Computed values

According to TASK, a near-interface V_O–H complex for a-Al₂O₃ on SnO(001) (in the SnO, 2.7 Å away from interface 1) (remark: one site in one model; shallow levels aren't counted; the passivant doesn't stay bonded at the defect; includes a wider rearrangement of the stack; its depth differs with its charge) has a stable charge state across the SnO band gap of 3 e.